Simulation summary

crystal, symmetry, theory, result
CaZnO2, I41/amd, DFT-HSE06, calculated minimum direct energy gap 4.61 eV; ρ 4.82 g/cm^3; energy relative to competing phases 98 meV/atom
tetragonal terbium disulfide (TbS2), P4/nmm, r2SCAN+rVV10, average volume per atom 19.7 A^3/atom
tetragonal UMn4Al8, I4/mmm, DFT-r2SCAN, "maximum atomic magnetic moment μ_max 2.86 μ_B; saturation magnetic polarisation Js 0.46 T; absolute spin polarisation at the Fermi level 36 %; lowest energy among non-FM spin configurations, referenced to FM -58 meV per magnetic atom"
Pb4O3Br2, P42/mcm, DFT-PBE, total magnetic moment per atom 0.00 μ_B/atom